Calculated properties

Crystal  Symmetry  Theory  Bulk modulus B_0 [GPa]
Ti₂NiPd₅  I4/mmm  EAM (force field)  139